Computed values

Tl2HSI [#99] / DFT-LDA / hole mass (harmonic mean over directions) 0.256 m_e
La2Ni3Si [P-6m2] / r²SCAN+SOC / density of states within about 0.2 eV of the Fermi level 0.659 states/eV per atom
LaSiAl3 [I4mm], on the lattice of LaGaAl3 / GGA-PBEsol / density of states within about 0.2 eV of the Fermi level 0.436 states/eV per atom / Drude plasma energy (mean over directions) 4.620 eV / Drude plasma energy (in the basal plane) 4.322 eV / Drude plasma energy (along c) 5.166 eV / resistivity times mean free path, ρλ (mean over directions) 14.61 10⁻¹⁶ Ω m² / resistivity times mean free path, ρλ (in the basal plane) 16.68 10⁻¹⁶ Ω m²
K2HOCl [#11] / r²SCAN / shortest distance from Cl to its first shell of neighbours 2.913 Å / longest distance from Cl to its first shell of neighbours 3.648 Å
Fe3Ir4Ga [#123] / r²SCAN / net magnetic moment 1.65 μB/atom
YGeS [P4/nmm] / MACE-MPA-0 (machine-learned potential) / formation energy -1.33 eV/atom
K2Na2GeO4 [#12] / DFT-LDA / formation energy -1.69 eV/atom
ZrSnS3Te [#156] / r²SCAN / density of states within about 0.2 eV of the Fermi level 0.135 states/eV per atom